## trigonal tellurium (0001), 10.0 Å thick
DFT (LDA) results
surface energy γ: 0.6 J m-2

## CrO2 (chromium dioxide), (001) slab, ≈7 Å thick, O → S substitution at the outermost O sites
DFT-PBEsol results
average distance from each atom to its closest neighbor: 1.875 Å
vertical distance between the top and bottom atoms: 7.414 Å
separation between a replacement atom and the closest atom in the rest of the thin film: 2.046 Å

## tetrataenite (NiFe), (101) surface, 12.3 Å thick
EAM (force field) results
surface energy γ: 1.5 J m-2

## BaPbGe2O6 (space group P4/mmm, tetragonal)
DFT-PBEsol results
volume: 12 A^3/atom